* Mg7ZnS8 (P3m1): PBE energy of mixing from ZnS and MgS in the P63mc structure 4.743 meV/atom